Calculated properties

monoclinic Hg3Zn2Te5 (C2), gallium-for-mercury substitution (site 2 of 2), 1 out of 9 / HSE (remark: doubtful: it includes the strain energy of another functional's geometry) / substitution energy E_sub: 0.6 eV